Simulation summary

Cl substituting for Si at the metastable form of the coincidence interface of C54 TiSi2(001) with N-terminated TiN(111), substituting at Si site lying 1.4 Å from the interface plane, 1 solute per 1.38 nm² of interface area, 7:19 surface unit-cell matching, 4.2° relative rotation, TiN strains -3.1% and -3.6%, a ≤ b ≤ c axis order | DFT-r2SCAN (remark: not checked against measurements; an idealized interface, with no sites tried inside the TiN; the clean interface may be only metastable) | solute segregation energy, referenced to a substitutional site in bulk TiSi2 (negative values favour segregation): -0.80 eV
P substituting for Si at the coincidence interface of C54 TiSi2(001) with two sheets of graphene, substituting for Si 1.9 Å from the interface plane, one solute atom per 0.59 nm², matched at 1:4 surface cells, rotated by 0.1°, graphene strained by -2.8% and -3.4%, with a the shortest axis and c the longest | r2SCAN+rVV10 (remark: not checked against measurements; an idealized interface, with no sites tried inside the graphene) | solute segregation energy, referenced to a substitutional site in bulk TiSi2 (negative values favour segregation): -0.24 eV
Mg substituting for Si at the (113) twin boundary in C54 TiSi2, substituting on the most compressed Si site, one solute atom per 0.72 nm², with a the shortest axis and c the longest | DFT-r2SCAN (remark: not checked against measurements) | solute segregation energy, referenced to a substitutional site in bulk TiSi2 (negative values favour segregation): 0.39 eV
Al substituting for Si at the coincidence interface of C54 TiSi2(001) with Ta-terminated WC-type TaN(0001), substituting on the most open Si site, one solute atom per 1.38 nm², matched at 7:19 surface cells, rotated by 4.2°, TaN strained by -1.2% and -1.8%, with a the shortest axis and c the longest | DFT-r2SCAN (remark: not checked against measurements; an idealized interface, with no sites tried inside the TaN; the host has moments that may be an artifact) | solute segregation energy, referenced to a substitutional site in bulk TiSi2 (negative values favour segregation): -0.28 eV
substitutional Cl_Ti at the coincidence-site interface of C54-structure TiSi2(001) with wurtzite-structure AlN(000-1) terminated by N, one solute per 0.79 nm² of interface, 4:9 surface-cell match, rotation angle 0.1°, AlN under 2.5% and 1.9% in-plane strain, a shortest, c longest | RPBE (remark: not checked against measurements; an idealized interface, with no sites tried inside the AlN; the solute relaxes over 1 Å off that site) | segregation energy at the most stable site, relative to a substitutional site in bulk TiSi2 (negative = favorable segregation): -2.90 eV
substitutional Al on a Si site at the C54 TiSi2(001)/bcc Ta(110) coincidence interface, substituting for Si 3.4 Å from the interface plane, one solute atom per 1.18 nm², matched at 6:15 surface cells, rotated by 10.7°, Ta strained by 1.6% and 0.2%, with a the shortest axis and c the longest | DFT-r2SCAN (remark: not checked against measurements; an idealized interface, with no sites tried inside the Ta) | solute segregation energy, referenced to a substitutional site in bulk TiSi2 (negative values favour segregation): -0.24 eV
Si→Ni substitution at the coincident-site-lattice interface of C54 TiSi2(001) and cubic 3C-SiC(111) (Si-terminated), one solute per 0.59 nm² of interface, 3:7 surface-cell match, rotation angle 10.7°, SiC under 1.6% and 1% in-plane strain, a shortest, c longest | RPBE (remark: not checked against measurements; an idealized interface, with no sites tried inside the SiC) | segregation energy at the most stable site, relative to a substitutional site in bulk TiSi2 (negative = favorable segregation): -2.14 eV